## Zn7P10 in Fdd2, holes
r²SCAN + spin-orbit coupling results
Seebeck coefficient at 900 K (doping 1e+18 per cm³): 741 μV/K
Seebeck coefficient at 900 K (doping 1e+19 per cm³): 543 μV/K
Seebeck coefficient at 900 K (doping 1e+20 per cm³): 346 μV/K
Seebeck coefficient at 900 K (doping 1e+21 per cm³): 162 μV/K

## antiperovskite AlEr3C, holes
r²SCAN + spin-orbit coupling results
remark: The undoped crystal's own electrons and holes change the coefficient by 10 μV/K or more up to 10²⁰ per cm³ at 300 K, up to 10²¹ at 600 K and up to 10²¹ at 900 K, and the second set's often at heavier doping and lower temperature too. Those values, of which some even have their sign reversed, hang on the overlap, and on giving electrons and holes the same relaxation time. r2SCAN can close a real gap. In the DFT code and without spin-orbit coupling, HSE06 gives these bands no gap
highest power factor over relaxation time (300 K): 7.5 ×10¹⁰ W/(m K² s)
highest power factor over relaxation time (600 K): 18 ×10¹⁰ W/(m K² s)
highest power factor over relaxation time (900 K): 18 ×10¹⁰ W/(m K² s)

## huntite-type neodymium ferroborate
r²SCAN+U results
isochoric specific heat at 298 K: 0.579 J/(g K)

## SnMgAg2S4 in P-42m
r²SCAN results
remark: without LO-TO splitting
highest zone-center phonon: 343 cm-1

## Cu2MgNd2 in P4/mbm
r²SCAN results
remark: without LO-TO splitting
highest zone-center phonon: 195 cm-1

## CeSrK2Se4 in P2/m, 600 K
r²SCAN+rVV10 results
frequency below which heat is carried (50%): 55 cm-1
frequency below which heat is carried (90%): 117 cm-1

## Ga5As2PS3 in Pmm2, holes
r²SCAN + spin-orbit coupling results
highest power factor over relaxation time (with a coefficient of at least 100 microvolt per K, 300 K): 8.6 ×10¹⁰ W/(m K² s)

## ScY3S6 in P21/m, 300 K
r²SCAN results
median free path (heat carriers): 31 nm
median speed (heat carriers): 2.9 km/s
median lifetime (heat carriers): 11 ps

## Zr3O3N2 in Cmcm
r²SCAN results
calculated least direct gap: 3.39 eV

## K2Se2 in P-62m
r²SCAN+rVV10 and r²SCAN results
remark: signs depend on the cell's orientation
piezoelectric stress coefficient (e11): -0.03 C/m²

## Nb2PdS6 in C2/m
HSE06 + spin-orbit coupling results
undoped Seebeck coefficient with scattering by density of states (300 K): 78 μV/K
undoped Seebeck coefficient with scattering by density of states (600 K): 64 μV/K
undoped Seebeck coefficient with scattering by density of states (900 K): 59 μV/K

## terbium aluminum borate in R32
HSE results
electronic permittivity: 3.02
refractive index: 1.74
birefringence: 0.073
reflectance below the gap: 0.073
electronic polarisability: 17.3 Å³ per formula unit

## AgTlS in Pnma, n-type carriers
r²SCAN + spin-orbit coupling results
remark: The undoped crystal's own electrons and holes change the coefficient by 10 μV/K or more up to 10¹⁸ per cm³ at 600 K and up to 10¹⁹ at 900 K, and the second set's often at heavier doping and lower temperature too. Those values hang on the gap, and on giving electrons and holes the same relaxation time. r2SCAN usually makes a gap too narrow. HSE06 gives these bands a gap of 0.98 eV
Seebeck coefficient at 300 K (doping 1e+18 per cm³): -410 μV/K
Seebeck coefficient at 300 K (doping 1e+19 per cm³): -215 μV/K
Seebeck coefficient at 300 K (doping 1e+20 per cm³): -60 μV/K

## AgAuGa2O4 in P-6m2, at 600 K
r²SCAN results
lattice thermal conductivity: 8.4 W/(m K)
isotopically pure lattice thermal conductivity: 8.4 W/(m K)
lattice thermal conductivity in 100 nm grains: 6.4 W/(m K)
lattice thermal diffusivity: 2.6 mm²/s
isochoric heat capacity: 3.24 MJ/(m³ K)
heat capacity weighted anharmonic linewidth percent of frequency: 3.5

## NH4LiBeF4 in Pna21, holes
HSE06 + spin-orbit coupling results
remark: The holes are so heavy that they may hop rather than move in bands, which the calculation assumes
Seebeck coefficient at 600 K (doping 1e+18 per cm³): 844 μV/K
Seebeck coefficient at 600 K (doping 1e+19 per cm³): 646 μV/K
Seebeck coefficient at 600 K (doping 1e+20 per cm³): 447 μV/K
Seebeck coefficient at 600 K (doping 1e+21 per cm³): 248 μV/K

## Al2SbAs in P-4m2, electrons
HSE06 + spin-orbit coupling results
Seebeck coefficient at 600 K (doping 1e+18 per cm³): -396 μV/K
Seebeck coefficient at 600 K (doping 1e+19 per cm³): -214 μV/K
Seebeck coefficient at 600 K (doping 1e+20 per cm³): -105 μV/K